{"formula": "free-standing HfO2 slab (parent phase: polar orthorhombic Pca21, orientation: (110), cation layers: 8)", "case": "polar axis c, at -3% biaxial strain, bare", "xc": "PBEsol on r2SCAN+rVV10 geometries", "remark": "not checked against measurements", "energy of the equally strained parent crystal relative to the unstrained bulk monoclinic (P21/c) phase [meV per cation]": 148.1}